First-principles data

HSE06 predicts that the complex formed by a phosphorus substitutional on silicon and hydrogen at an interstitial site (P_{Si}–H_{i}) in Si2N2O in Cmc21 (q = -1, S = 1/2, approximately C1 symmetry) (remark: this charge is never the stable one) has a total net spin on hydrogen atoms of 0.00 electrons, a total net spin on nitrogen atoms of 0.20 electrons, a total net spin on oxygen atoms of 0.08 electrons, a total net spin on phosphorus atoms of 0.68 electrons and a total net spin on silicon atoms of 0.04 electrons. r2SCAN predicts that regular homopolar Si-Si bond near the SiO2/Si(001) interface (d = 0.2 Å from interface 2 into a-SiO2, first shell 1 O / 3 Si) (remark: one site in one model; shallow levels aren't counted) has a charge state stable for all Fermi levels in the Si band gap of 0.00 e.